DFT results

Calculations on the reaction InCl3(py)* + pyridine(g) → InCl3(py)2* (py = pyridine) at a top In atom (originally bonded to 5 O) on clean bixbyite In2O3(111) (surface unit cell of 1.78 nm²) with HSE06-D3(BJ)//r²SCAN+rVV10 (remark: not checked against measurements; a state may be metastable) yield a reaction energy ΔE for taking up the ligand of -1.08 eV.
With LAK on r²SCAN geometries, we obtain for an O atom (bonded to 2 In and 2 Zn at 1.95 to 2.21 Å) in amorphous oxide with a metal composition of In:Ga:Zn = 3:1:2 (non-defective cell, melt-quench realization 6) (remark: such values missed their lab check; a learned potential made the glass) a nuclear quadrupole coupling constant C_Q of ¹⁷O of 1.40 MHz.
With RPBE//r²SCAN+rVV10, we obtain for the reaction Cl(g) → Cl(surface) on W(110) slab, initially bare, with Cl surface coverage of 3.5 atoms per square nanometre (surface unit cell of 0.85 nm²) (remark: r2SCAN+rVV10 missed its lab check) an average reaction energy from zero to this coverage of -3.64 eV.
Calculations on one CO molecule in hydrogenated amorphous carbon with 36 atomic percent hydrogen (simulated as C96H54) (one simulation cell's bottleneck, ring of 17 C atoms, centered 1.63 Å from the closest atom of the pristine glass, closest contact O···H = 2.03 Å) with r²SCAN+rVV10 (remark: not checked against measurements; the glass is a bond-switching model; for the intact gas, which may also react with the glass) yield an energy barrier for permeation from the gas phase to the highest saddle point on the most favourable path through the glass of 1.69 eV, a diffusion barrier (highest point on the lowest-barrier path through the glass, relative to the lowest-energy site) of 1.91 eV and a zero-point contribution to the permeation barrier of 0.06 eV.
With ωB97X-D3(BJ), we obtain for the gas-phase reaction Si(CH3)2(N(CH3)2)2 + cyclo[OSiH2OSiH2] → Si(CH3)2(N(CH3)2)(OSiH2OSiH2N(CH3)2) (second reactant: a molecular model of a siloxane ring of two Si; surface modeled: silica) an entropy of the singlet transition state relative to the separated reactants at 298 K and 1 bar of -212.8 J/(mol K) and a ΔE_ZPE (singlet TS minus separated reactants) of 12.9 kJ/mol.
With rev-vdW-DF2, we obtain for a bilayer of H-MoSTe (Te-Mo-S from the bottom) on WSe2 midway between AbA BcB and AbA CaC stacking (sites lettered from the bottom, anions in capitals, strained to a common lattice) (remark: not checked against measurements; sensitive to the choice of valence shells) a relative energy with respect to AbA BcB stacking of 12.31 meV per unit cell and a van der Waals gap (distance between facing atomic planes) of 3.502 Å.
Calculations on the reaction Ru(cyclo[CCHCHCHCHCH])(chd)* → Ru(chd)* + cyclo[CCHCHCHCHCH]* on Ru(0001) precovered with 7.5 CO per nm² (1.59 nm² cell, chd: 1,3-cyclohexadiene) with optB88-vdW//rev-vdW-DF2 (remark: this method puts whole depositions too far uphill) yield a ΔEr (each adsorbed species calculated separately) of 0.26 eV.
With ωB97M-V/SMD//B3LYP-D4 with no outer waters, we obtain for aqueous [In(NH3)3(OH)(H2O)2]²⁺ (octahedral, singlet) an orbital energy of the HOMO of -10.664 eV, an E_LUMO (possibly a diffuse state) of 0.086 eV, a continuum solvation free energy ΔG_solv of -911.3 kJ/mol and a dipole moment about the center of mass of 8.62 D.
Calculations on Mg/Zr co-substituted wurtzite-type AlN with cation fractions x_Mg = 25% and x_Zr = 25% and the dopants segregated into completely filled [0001] columns (Al24Mg12Zr12N48 supercell, cell shape and volume relaxed to zero stress) with r²SCAN+rVV10 (remark: this method missed its lab check) yield an ε∞ perpendicular to c of 5.14 and a high-frequency relative permittivity ε∞ along c of 5.42.
Calculations on substitutional strontium on the carbon site in zinc-blende carborundum (q = +4, without phonon-carrier scattering) with HSE06 (partly with r²SCAN force constants) + T-matrix and Boltzmann transport (remark: the same calculation in r2SCAN missed its lab check on dopants that give free carriers; the defect's scattering is probably a little low; rough, as it's largely extrapolated to long waves; from a small supercell, whose images affect the defect strongly; rough, as an atom is too loosely held to be harmonic) yield a κ_lat(300 K) at a defect concentration of 1×10²¹ cm⁻³ of 35.6 W/m-K.
Calculations on a vacancy of Mo beside an adatom of H in free-standing monolayer 2H-MoS2 with r²SCAN+rVV10 yield a stable charge state at midgap Fermi level of 0.00 e.
Calculations on a Zn atom (bonded to 4 O; 3.52 Å from the defect) at interstitial H (charge -1; as H on metal; nearest metals In at 1.8 Å, In at 2.9 Å, Zn at 3.3 Å, In at 3.4 Å and Zn at 3.5 Å) in a-InGaZnO4 (low density, 5.24 g/cc) with DFT (r2SCAN) (remark: not checked against measurements; a learned potential made the glass; usually not the lowest form at this charge; without the cell's charged background, about 0.2 eV higher per unit of positive charge; with the core hole its sign may differ) yield an initial-state Zn 1s core-level binding energy shift relative to the Zn average in the defect-free film of -0.15 eV and an initial-state chemical shift of the Zn 1s XPS binding energy from the same atom's defect-free value of -0.07 eV.
With PBEsol on r²SCAN+rVV10 geometries, we obtain for CaZrO3 perovskite ((001) film at +3% biaxial strain, space group Cc, pseudocubic axes a ≤ b) (remark: this method missed its lab check) a high-frequency dielectric constant along a of 4.54, an ion-clamped dielectric constant along b of 4.54 and an ε∞ (E ∥ c) of 4.52.
Calculations on the gas-phase dissociative electron attachment e⁻ + AlMe(SH) → Al(SH)⁻ + CH3 with B2GP-PLYP-D3(BJ)//ωB97X-D3(BJ) (remark: not checked against measurements) yield a reaction threshold energy from thermochemistry at 0 K of 1.43 eV.
With transition-state theory on r²SCAN-D4//PBE0-D3(BJ), we obtain for the gas-phase reaction Ti(tBu)(NMe2)3 → TiH(NMe2)3 + Me2C=CH2 (remark: not checked against measurements) a log10 of the high-pressure-limit rate constant in s⁻¹ at 200 °C of -3.1, a log10 of the high-pressure-limit rate constant in s⁻¹ at 300 °C of -0.2 and a log10 of the high-pressure-limit rate constant in s⁻¹ at 400 °C of 1.8.
Calculations on an O atom (bonded to 2 In and 2 Ga; 2.76 Å from the defect) at an O vacancy holding one H (charge +1; as H on metal; the missing O was bonded to 1 In and 2 Ga; nearest metals Ga at 1.8 Å, In at 2.0 Å, Ga at 2.7 Å, Ga at 3.0 Å and In at 3.2 Å) in amorphous ternary oxide containing indium and gallium in a mole ratio of 1 to 1 with LAK on r²SCAN geometries (remark: such values missed their lab check; a learned potential made the glass) yield a nuclear quadrupole coupling constant C_Q of ¹⁷O of -2.79 MHz.